{"formula": "complex of one oxygen vacancy and 2 hydrogen atoms near the a-HfO2/a-In2O3 interface", "case": "a-In2O3 side of interface 1, d = 0.6 Å", "xc": "HISS", "remark": "one site in one model; a metastable level in HSE06; the passivant doesn't stay bonded at the defect; the same calculation in HSE06 missed its lab check", "(+3/+2) charge transition level above the a-In2O3 VBM [eV]": 1.77}